First-principles data

When an O vacancy holding one H in amorphous In-Ga oxide (In:Ga = 1:1) (mean over sites) is calculated with HSE06 (relaxed in HSE06) + transition-state theory with r2SCAN prefactors (remark: a learned potential made the glass; not checked against measurements; in r2SCAN it would probably ionise first at some sites), the log10 of the hop rate (s⁻¹) for the lowest-barrier jump of metal-bound H to form a hydroxyl, charge state +1, 100 °C is -1.6, the log10 of the hop rate (s⁻¹) for the lowest-barrier jump of metal-bound H to form a hydroxyl, charge state +1, 250 °C is 2.6 and the log10 of the hop rate (s⁻¹) for the lowest-barrier jump of metal-bound H to form a hydroxyl, charge state +1, 400 °C is 5.0.